We ran HSE06 on r2SCAN geometries on an O atom (bonded to 1 In, 1 Ga and 1 Zn; 3.16 Å from the defect) at interstitial H (charge -1; as H on metal; nearest metals Zn at 1.7 Å, In at 1.9 Å, Ga at 3.1 Å, Ga at 3.4 Å and Zn at 3.4 Å) in amorphous InGaZnO4 of low density (5.53 g/cm³) (remark: such values missed their lab check; a learned potential made the glass; usually not the lowest form at this charge) and found that its nuclear quadrupole coupling constant C_Q of ¹⁷O is 5.34 MHz.